DFT results

At the rSCAN level, Li2LaBiS4 (P2/m) (remark: doubtful: it includes the strain energy of another functional's geometry) shows a formation enthalpy of -1.48 eV atom⁻¹.
According to MS2, WVS3Se (P3m1) (remark: doubtful: it includes the strain energy of another functional's geometry) has a formation enthalpy of -0.81 eV atom⁻¹.